r2SCAN run on orthorhombic Na₂LiBiO₄ (#69) (remark: doubtful: the cell and its end members may not have kept one structure) finished: enthalpy of mixing ΔH_mix from the I4/mmm end members Li₃BiO₄ and Na₃BiO₄ = 21.93 meV per atom